Computed values

Q: What does r²SCAN give for cubic AgCu$_{4}$Pd (F-43m, no. 216)?
A: The nearest-neighbour Cu–Cu distance is 2.40 Å, the distance between the nearest copper and silver atoms is 2.82 Å and the distance between the nearest palladium and copper atoms is 2.82 Å.

Q: What does r²SCAN+rVV10 give for monoclinic UTl$_{3}$Ge$_{2}$Se$_{6}$ (C2/m, no. 12)?
A: The distance between the nearest uranium and selenium atoms is 2.75 Å, the distance between the nearest germanium and selenium atoms is 2.81 Å and the distance between the nearest thallium and selenium atoms is 3.25 Å.

Task: estimate the r²SCAN result for Sc5Co2RhIn2 (P4/mbm).
Answer: distance between the nearest scandium and cobalt atoms 2.52 Å, distance between the nearest scandium and rhodium atoms 2.79 Å and distance between the nearest cobalt and indium atoms 2.96 Å

Q: What does r²SCAN give for tetragonal CuNiLa$_{2}$C (P4/mmm, no. 123)?
A: The distance between the nearest nickel and carbon atoms is 1.81 Å, the distance between the nearest lanthanum and carbon atoms is 2.67 Å and the distance between the nearest lanthanum and copper atoms is 3.22 Å.